compound  system  functional  remark  result
thermal ALD of Ru on Ru(0001) using (ethylbenzene)(1,3-cyclohexadiene)Ru(0) followed by O3  doses: 10 Pa for 2 s then 100 Pa for 10 s, with 5 s purges, PhEt: ethylbenzene, chd: 1,3-cyclohexadiene  a mean-field microkinetic model on r2SCAN+rVV10//rev-vdW-DF2 (worse than guessing on published processes)  this model missed its lab check; the model has no sink for the precursor's carbon, so any that stays limits growth; self-limited growth, with solid RuO2 favoured  net Ru GPC at 300 °C 2.3 atoms/nm²
thermal ALD of RuSi on Ru/Si-terminated CsCl-type RuSi(110) from Ru(Me-amd)2(CO)2, then SiH4, then H2  doses: 10 Pa for 2 s then 100 Pa for 10 s then 100 Pa for 10 s, with 5 s purges, Me-amd: N,N'-dimethylacetamidinate  a mean-field microkinetic model on r2SCAN+rVV10//rev-vdW-DF2 (worse than guessing on published processes)  this model missed its lab check; growth from the precursor alone may be false; the model has no sink for the precursor's carbon, so any that stays limits growth; saturation is unsure, as dense layers rebuild the surface; self-limited growth, off the film's composition  net Ru GPC at 400 °C 0.98 atoms/nm²; net Si GPC at 400 °C 1.5 atoms/nm²